First-principles data

Calculations on the band of the antisymmetric C-H stretch of CH3 bonded to C (4 modes per cell) at the reacting site after the step Ru(dmbd)(CO)3 → Ru(dmbd)(CO)2* + CO* (dmbd = 2,3-dimethylbutadiene) on bare Mo(110) (1.1 nm² cell) with rev-vdW-DF2 (remark: such values missed their lab check in r2SCAN+rVV10; the product may have lower forms) yield an intensity-weighted mean harmonic frequency of 2977 cm⁻¹. Calculations on the Mg-Li pair (Mg(Zn)–Li(Zn)) in monoclinic InGaZnO4 (P2/m, #10) (Ga and Zn ordered in rows, charge +1, spin 1, about Cs symmetry, nucleus: In with 6 O at 2.15 to 2.26 Å, 3.1 Å from the atom with the most spin, mean of 2 alike) with HSE06 yield an e²Qq/h of ¹¹⁵In of 204 MHz, a η_Q of 0.54, a Voronoi atomic spin population ρ of -0.003 electrons, a local s-channel spin population (PAW-sphere projection) of -0.001 electrons and a l = 1 component of the spin population in the atom's PAW sphere of -0.002 electrons. With transition-state theory on rev-vdW-DF2//r2SCAN+rVV10, we obtain for the etch step (*Si)2(*SiH)SiH + H2O(g) + H2O(g) → (*Si)2SiH(OH) + *SiH2 + H2O(g) (H2O breaking the Si-Si dimer bond, with a second H2O as the proton's relay) on (2×1)-reconstructed Si(100) carrying one H on every dimer atom (surface area of 1.18 nm² per cell) (remark: r2SCAN+rVV10 missed its lab check on barriers) a log10 of the surface reaction rate constant in s⁻¹ at 25 °C, from the adsorbed state of -7.7, a log10 of the surface reaction rate constant in s⁻¹ at 250 °C, from the adsorbed state of 0.1 and a log10 of the surface reaction rate constant in s⁻¹ at 600 °C, from the adsorbed state of 4.1. With HSE06 on r2SCAN geometries, we obtain for a Zn atom (bonded to 4 O; to 5 O without the defect; 2.57 Å from the defect) at an O vacancy (charge 0; the missing O was bonded to 2 In and 2 Zn; nearest metals Zn at 1.6 Å, In at 1.9 Å, In at 2.4 Å, Zn at 2.6 Å and Ga at 3.3 Å) in amorphous oxide with a metal composition of In:Ga:Zn = 1:1:2 (remark: such values missed their lab check; a learned potential made the glass) a ⁶⁷Zn NQCC (C_Q) of 18.2 MHz. With DD-r2SCAN, we obtain for the N-Ge pair (N(i)–Ge(Ga)) in hexagonal GaN (lowest-energy structure taken separately for each charge) (remark: not checked against measurements) a relaxation volume ΔV_rel of the +1 charge state, Fermi energy at the valence band edge of 11.2 Å³, a defect relaxation volume in charge state +1 at E_F = E_CBM of 17.2 Å³, a formation energy shift per percent of tensile biaxial (001) strain, q = +1, at E_F = E_V of -234 meV/%, a dE_f/dε for uniaxial stress ∥ [100] (ε > 0 in tension, q = +1, E_F = E_VBM, min. over orientations) of -131 meV/% and a maximum strain derivative of the defect formation energy over orientations, uniaxial tension along [100], charge state +1, Fermi level at the VBM of -19 meV/%. With r2SCAN on HSE06 geometries, we obtain for the vacancy-Nb pair (V(O)–Nb(Hf)) in monoclinic HfO2 (charge +2, spin 1/2, on the O site with 3 Hf at a mean 2.08 Å, about C1 symmetry, nucleus: Nb with 6 O at 1.92 to 2.24 Å, part of the defect and with the most spin) (remark: transition-metal guests' couplings missed their lab check; much of the isotropic part may be the PAW potential's error; the PAW potential put a test molecule's isotropic part far off; the orbital term is left out, and may be large; in a test radical the isotropic part was over 25% off the all-electron value) an A_iso(⁹³Nb) of 137 MHz. With r2SCAN+rVV10 on rev-vdW-DF2 geometries, we obtain for an ordered monolayer of the carboxylic acid C13H26O2 (R-COOH → RCOO* + H*, R = dodecyl, H* on a surface anion) on clean AlN(10-10) surface (2-molecule cell, 2.59 molecules/nm²) (remark: not checked against measurements) a grafting energy per molecule from the vapour onto the ungrafted surface (favourable when negative) of -5.63 eV. Calculations on Ir(CO)2 adsorbed on Si-terminated IrSi(011) (axes b < a < c) precovered with 15.3 Si per nm² (1.57 nm² cell) with optB88-vdW//rev-vdW-DF2 (remark: the same calculation in rev-vdW-DF2 missed its lab check on clean surfaces; the surface itself rearranges; the layer rearranges into a lower form than its reference; an adsorbed state may be short-lived; the layer is metastable) yield an E_f (vs. Ir(s), CH4(g), H2O(g), H2(g)) of 1.50 eV and a ΔΔE_ads vs. clean surface (positive = weaker binding) of -0.54 eV. With HSE06 on r2SCAN+rVV10 geometries, we obtain for α-PbO2-type TiO2 with 2 W for Ti and 1 Ti vacancy in 16 formula units (most favorable arrangement found, no external stress) (remark: the same calculation in r2SCAN+rVV10 missed its lab check; these methods wrongly put other TiO2 phases below rutile; the α-PbO2-type cell's phonons weren't tested) an E − E_rutile of 22.0 meV per formula unit. Calculations on the Ruddlesden–Popper (RP) compound Ba4Zr3O10 ((001) thin film, 0% in-plane biaxial strain, I4/mmm, ideal Ruddlesden-Popper setting with a ≤ b) with r2SCAN+rVV10 (remark: this method missed its lab check; r2SCAN+rVV10 missed a lab check of how strain shifts anatase's soft mode) yield a soft phonon frequency for polarization along a of 111 cm⁻¹, a b-axis soft-mode frequency of 111 cm⁻¹, a frequency of the soft mode polarized along c of 134 cm⁻¹, a proportion of the ionic dielectric response along a arising from the soft phonon of 0.58, a soft-mode share of the b-axis lattice permittivity of 0.58 and a fraction of the c-axis ionic permittivity due to the soft mode of 0.43. With HISS, we obtain for a-In-W-O (In:W = 5:1) containing an H_i defect (sample #6 (165 atoms), Fermi level at the CBM, relative to ½H2) (remark: a learned potential made the glass; the activation energy is too high, to judge by measurements on In-Ga-Zn oxides) an E_f + E_m (lowest formation energy, long-range migration barrier), q = +1 of 0.95 eV. Calculations on an Nb atom inserted into amorphous Cu50Ta50 (relaxation started from the biggest holes in the network, averaged over sites) with RPBE on r2SCAN geometries (remark: not checked against measurements; a learned potential made the glass; some hops end in hardly any well) yield an insertion energy at the transition state of the easiest hop, with respect to bulk Nb of 1.87 eV. Calculations on randomly placed Mo atoms on Ni sites in NiSi (Pnma) (3.1 per 100 lattice sites, or 6% of the Ni sites) with PBEsol (remark: a cell changed shape, which a film might not allow) yield a typical Mo–Mo NN distance of 4.19 Å, a typical interatomic distance from molybdenum to the closest nickel atom of 2.69 Å, a typical interatomic distance from molybdenum to the closest silicon atom of 2.38 Å, a typical Ni–Ni NN distance of 2.64 Å, a typical interatomic distance from nickel to the closest silicon atom of 2.27 Å and a typical Si–Si NN distance of 2.62 Å. With PBEsol on HSE06 geometries, we obtain for the vacancy-F pair (V(Mg)–F(O)) in B1 MgO (charge +2, spin 3/2, about C2v symmetry, nucleus: O with 6 Mg at 2.08 to 2.14 Å, 2.93 Å from the atom with the most spin, mean of 4 alike) (remark: HSE06, which gave the structure, may spread the hole too far) a ¹⁷O A_iso of -0.40 MHz, an anisotropic ¹⁷O hyperfine coupling constant b (A∥ = a + 2b) of -1.96 MHz, an eQV_zz/h at the ¹⁷O nucleus of -0.62 MHz and a Voronoi atomic spin population ρ of 0.041 electrons. Calculations on OH adsorbed on bare α-Al2O3(1-102) (coverage 0.82 per nm², intact) with r2SCAN+rVV10 (remark: the gap nearly closes, so it's sensitive to the cell and method) yield a surface deformation energy of 0.76 eV, an adsorbate deformation energy of 0.00 eV, an interaction energy of the deformed adsorbate and surface of -2.40 eV, a ΔE_c,nl on adsorption (nonlocal dispersion term) of -0.10 eV, a ΔZPE_ads of 0.13 eV and a largest harmonic wavenumber of the adsorbed species of 3550 cm⁻¹. Calculations on an In atom (bonded to 5 O and 1 H; to 5 O without the defect; 2.00 Å from the defect) at an O vacancy holding one H (charge +1; as H on metal; the missing O was bonded to 1 In and 2 Ga; nearest metals Ga at 1.9 Å, In at 2.1 Å, Ga at 2.4 Å, Zn at 2.8 Å and In at 3.6 Å) in amorphous oxide with a metal composition of In:Ga:Zn = 1:2:1 with r2SCAN (remark: such values missed their lab check, which had only other elements; a learned potential made the glass) yield an indium-115 quadrupolar coupling C_Q of -315 MHz and an asymmetry parameter η of the electric field gradient tensor of 0.55.